Computed values

the reaction Ru(CH2CHCH2)2(cod)* + O* → Ru(cyclo[CCH2CH2CHCHCH2CH2CH])(CH2CHCH2)2* + OH* on Ru(0001), cod: 1,5-cyclooctadiene by harmonic transition-state theory on r²SCAN+rVV10//rev-vdW-DF2 (remark: the same calculation in rev-vdW-DF2 missed its lab check on barriers) => common logarithm of the rate constant of the forward reaction in s⁻¹ per site, at 200 °C and unit coverages -1.0, common logarithm of the rate constant of the forward reaction in s⁻¹ per site, at 300 °C and unit coverages 1.5, common logarithm of the rate constant of the forward reaction in s⁻¹ per site, at 400 °C and unit coverages 3.2, log10 of the reverse rate constant in s⁻¹ at 300 °C, per site at unit coverages -17.6
CCHCHCHCCH2CH2CO* dissociation to CCHCHCHCCHCH2CO* + H* at the (211) surface of rhodium by harmonic transition-state theory on rev-vdW-DF2 (remark: this method missed its lab check on barriers) => log10 of the forward rate constant in s⁻¹ at 200 °C 9.3, log10 of the forward rate constant in s⁻¹ at 300 °C 9.9, log10 of the forward rate constant in s⁻¹ at 400 °C 10.3, log10 of the reverse rate constant in s⁻¹ at 300 °C, per site at unit coverages 5.6
W(OH)(a) → W(a) + OH(a) on the (112) face of tetragonal WSi2 terminated by Si by harmonic transition-state theory on rev-vdW-DF2 (remark: this method missed its lab check on barriers) => log10 of the forward rate constant in s⁻¹ at 200 °C -6.6, log10 of the forward rate constant in s⁻¹ at 300 °C -3.3, log10 of the forward rate constant in s⁻¹ at 400 °C -0.9, log10 of the reverse rate constant in s⁻¹ at 300 °C, per site at unit coverages 2.7
elementary step CHCCH* → CHC* + CH* on NiSi(111) with mixed Ni/Si termination by harmonic transition-state theory on rev-vdW-DF2 (remark: this method missed its lab check on barriers; the barrier may be too low, as DFT didn't follow the whole path) => log10 of the forward rate constant in s⁻¹ at 200 °C -6.0, log10 of the forward rate constant in s⁻¹ at 300 °C -2.6, log10 of the forward rate constant in s⁻¹ at 400 °C -0.3, log10 of the reverse rate constant in s⁻¹ at 300 °C, per site at unit coverages 2.8
the reaction C2H5* → CH3* + CH2* on Si-terminated TaSi2(10-12) by harmonic transition-state theory on RPBE//rev-vdW-DF2 => log10 of the forward rate constant in s⁻¹ at 200 °C -5.7, log10 of the forward rate constant in s⁻¹ at 300 °C -2.4, log10 of the forward rate constant in s⁻¹ at 400 °C 0.0
cyclo[C(CH2CH3)(SiI)CHCHCHCH]* → cyclo[C(CH2CH3)(Si)CHCHCHCH]* + I* on CsCl-type RuSi(110) with mixed Ru/Si termination by harmonic transition-state theory on optB88-vdW//rev-vdW-DF2 (remark: the same calculation in rev-vdW-DF2 missed its lab check on barriers; close to its periodic image, so may depend on the cell's size; DFT didn't follow the whole path) => log10 of the forward rate constant in s⁻¹ at 200 °C 9.8, log10 of the forward rate constant in s⁻¹ at 300 °C 10.3, log10 of the forward rate constant in s⁻¹ at 400 °C 10.6, log10 of the reverse rate constant in s⁻¹ at 300 °C, per site at unit coverages 9.5
the reaction H2* + O* → OH* + H* on Al-terminated RuAl(100) by harmonic transition-state theory on RPBE//rev-vdW-DF2 => common logarithm of the rate constant of the forward reaction in s⁻¹ per site, at 200 °C and unit coverages 5.9, common logarithm of the rate constant of the forward reaction in s⁻¹ per site, at 300 °C and unit coverages 6.4, common logarithm of the rate constant of the forward reaction in s⁻¹ per site, at 400 °C and unit coverages 6.8, log10 of the reverse rate constant in s⁻¹ at 300 °C, per site at unit coverages 6.8
reaction H2* → 2 H* on Al/Ni-terminated NiAl(110) precovered with 8.5 O per nm², 0.94 nm² surface supercell by harmonic transition-state theory on rev-vdW-DF2 (remark: this method missed its lab check on clean surfaces' barriers) => log10 of the forward rate constant in s⁻¹ at 200 °C 6.9, log10 of the forward rate constant in s⁻¹ at 300 °C 7.5, log10 of the forward rate constant in s⁻¹ at 400 °C 8.0, log10 of the reverse rate constant in s⁻¹ at 300 °C, per site at unit coverages 11.9, decadic logarithm of the reactive sticking coefficient at 300 °C in the absence of blocking by the layer -4.6
the reaction SiHOC(CH3)(CHC(CH3)(O))* → SiOC(CH3)(CHC(CH3)(O))* + H* on Mo(321) by harmonic transition-state theory on rev-vdW-DF2 (remark: this method missed its lab check on barriers) => log10 of the forward rate constant in s⁻¹ at 200 °C 13.0, log10 of the forward rate constant in s⁻¹ at 300 °C 13.1, log10 of the forward rate constant in s⁻¹ at 400 °C 13.1, log10 of the reverse rate constant in s⁻¹ at 300 °C, per site at unit coverages 7.5
CH3N* → CH3* + N* on the Si-terminated C54-TiSi2(111) surface by harmonic transition-state theory on rev-vdW-DF2 (remark: this method missed its lab check on barriers) => log10 of the forward rate constant in s⁻¹ at 200 °C -1.7, log10 of the forward rate constant in s⁻¹ at 300 °C 1.0, log10 of the forward rate constant in s⁻¹ at 400 °C 3.0
surface reaction Al(C2H5)2(ads) + CoCl2(ads) → Al(C2H5)2Cl(ads) + CoCl(ads) on Al/Co-terminated CoAl(110) by harmonic transition-state theory on r²SCAN+rVV10//rev-vdW-DF2 (remark: the same calculation in rev-vdW-DF2 missed its lab check on barriers; the energy of spin polarization is rev-vdW-DF2's; the saddle has no imaginary mode on a rigid slab; close to its periodic image, so may depend on the cell's size; may be too high, as its change with spin is borrowed; the saddle is only one stage's, and another may be higher; the barrier may be too low, as DFT didn't follow the whole path; DFT didn't follow the whole path; the slab's lower magnetic state isn't used) => common logarithm of the rate constant of the forward reaction in s⁻¹ per site, at 200 °C and unit coverages 3.9, common logarithm of the rate constant of the forward reaction in s⁻¹ per site, at 300 °C and unit coverages 5.5, common logarithm of the rate constant of the forward reaction in s⁻¹ per site, at 400 °C and unit coverages 6.6
surface reaction SiBr2N(CH3)2(ad) → N(CH3)2(ad) + SiBr2(ad) on Si-terminated MoSi2(10-11) (hexagonal phase) by harmonic transition-state theory on r²SCAN+rVV10//rev-vdW-DF2 (remark: the same calculation in rev-vdW-DF2 missed its lab check on barriers; the saddle has no imaginary mode on a rigid slab; the barrier may be too low, as DFT didn't follow the whole path) => log10 of the forward rate constant in s⁻¹ at 200 °C 8.5, log10 of the forward rate constant in s⁻¹ at 300 °C 9.3, log10 of the forward rate constant in s⁻¹ at 400 °C 9.9, log10 of the reverse rate constant in s⁻¹ at 300 °C, per site at unit coverages 5.8